## Rb2TlBr3 (Immm)
GGA-PBEsol results
min. optical phonon freq. at Γ (imag. as negative): 28.17 cm-1
direction-averaged optical dielectric constant: 3.280
static refractive index n(0) averaged over directions: 1.811

## IrB (P-6m2), (11-20) face, slab thickness = 13.6 Å
SevenNet-0 (machine-learned potential) results
surface energy per unit area: 1.37 J m-2

## In4Ga3As3Sb4 (P1), point defect Te_{As} (next to 4 In), sublattice concentration 1/6
r2SCAN+D3(BJ) results
remark: doubtful
energy of substitution: 0.44 eV

## Sn4S3Se3Te2 (Pm)
r²SCAN results
D(E) averaged from about 0.4 eV below to about 0.4 eV above EF: 0.189 states/eV per atom

## In5Sn2 (C2/m), (001) surface, 14.7 Å film
HSE06 results
remark: doubtful: it includes the strain energy of another functional's geometry
surface energy per unit area: 0.41 J m-2

## ScTl5S4 (C2/m)
r2SCAN+rVV10 results
avg. interlayer spacing: 8.403 Å

## IrPt2Al4 (C2/m)
r²SCAN results
lattice constant a: 7.310 Å
b lattice parameter: 4.225 Å
cell length c: 7.290 Å
mass density: 10.81 g cm⁻³
mean nearest-neighbor separation: 2.534 Å
average distance between Ir and its 14 nearest neighbours: 2.774 Å

## LiCrSe2 (P-3m1), (11-20) face, slab thickness = 10.9 Å
r2SCAN+rVV10 results
ionization energy: 5.33 eV

## CdZnTe2 (Cm)
r²SCAN results
conduction-band effective mass: 0.11 m_e

## PtTeSe4 (C2/m), sheet, 1 layer
HSE06+D3(BJ) results
remark: doubtful: it includes the strain energy of another functional's geometry
formation energy per atom: 0.07 eV per atom

## GdFe2B2 (I4/mmm), (101) face, slab thickness = 13.4 Å
HSE06 results
remark: doubtful: it includes the strain energy of another functional's geometry
surface energy per unit area: 1.41 J m-2

## V2CuAl (P4/mmm), point defect Al_{V}^{0}, 32-atom supercell
GGA-PBEsol results
D(E) averaged from about 0.4 eV below to about 0.4 eV above EF: 0.751 states/eV per atom

## ordered Ga0.625Al0.375As (P-4m2)
HSE06 results
calculated largest eigenvalue gap in the neighborhood of the Fermi level: 1.812 eV
calculated electronic gap between occupied and empty levels: 1.812 eV

## Sn2Ge2SeTe3 (R3m), neutral Se-on-Sn antisite (3-fold site), 32-atom cell, from the pure elements
r²SCAN results
formation energy: 1.50 eV

## Y2CoNiB2N2 (P-4m2), point defect Co_{i}^{0}, 32 atoms per supercell, pure elements as reference
r²SCAN results
remark: doubtful
formation energy: 4.76 eV

## CaTi2Ir3 (P4/mmm)
HISS results
remark: doubtful
D(E) averaged from about 0.4 eV below to about 0.4 eV above EF: 0.353 states/eV per atom

## NbRh (P21/m), (110) face, slab thickness = 9.5 Å
GGA-PBEsol results
D(E) averaged from about 0.2 eV below to about 0.2 eV above EF: 0.962 states/eV per atom

## BeZnTe2 (Pna21), (010) face, slab thickness = 16.5 Å
rSCAN results
ionization energy: 5.49 eV

## Mg2CdZnTe4 (Cm), point defect P_{Te} (next to 2 Cd, 1 Mg and 1 Zn), sublattice concentration 1/16
GGA-PBEsol results
lattice constant a: 16.63 Å
b lattice parameter: 4.402 Å
cell length c: 7.778 Å
average bond length at the dopant site (4 nearest neighbors): 2.466 Å
relative change in volume per atom: -2.220 %

## NiRhAgCu3 (I4/mmm)
HSE06 results
D(E) averaged from about 0.4 eV below to about 0.4 eV above EF: 0.329 states/eV per atom
spin polarisation near the Fermi level: -3.19 %
maximum site-projected spin moment: 0.972 Bohr magnetons

## Cu3Ge (Pm-3m)
HSE06 results
D(E) averaged from about 0.2 eV below to about 0.2 eV above EF: 0.244 states/eV per atom
Fermi-surface average of vF: 12.60 10⁵ m/s

## Sc2In2AlN5 (R-3m)
r2SCAN+rVV10 results
calculated largest eigenvalue gap in the neighborhood of the Fermi level: 1.826 eV
calculated electronic gap between occupied and empty levels: 1.826 eV

## Sr2Au3Ga (Pmm2)
GGA-PBEsol results
D(E) averaged from about 0.4 eV below to about 0.4 eV above EF: 0.513 states/eV per atom

## AgHg2AlSe4 (I-42m), (100) face, slab thickness = 15.0 Å
LDA results
E_vac − E_CBM: 5.48 eV